Calculated properties

LDA on r2SCAN+rVV10 geometries gives a short-circuited RuO₂(100)/Hf₀.₅Zr₀.₅O₂(001)/RuO₂(100) capacitor with a polar Pca2_1 film and O-terminated electrodes (8 cation planes thick, ordered alloy, rutile RuO2 strained to fit the film, abrupt single-domain model, polarization counted from cubic fluorite, with 1/2 N added for each outermost cation at its top interface, polarized toward the top interface) (remark: not checked against measurements; an energy is sensitive to spin; the reference film became distorted at an interface; includes any change in the interface's reconstruction) a nitridation energy of the stoichiometric interface (relative to N₂ at 0 K, uncorrected) of 0.92 eV per N added.